DFT results

SrMgCuF₈ (Cm, No. 8)
functional: LDA+U
maximum site-projected spin moment: 0.653 Bohr magnetons

Cu₂CoPbSe₄ (Fmm2, No. 42)
functional: DFT-HSE06
maximum site-projected spin moment: 2.338 Bohr magnetons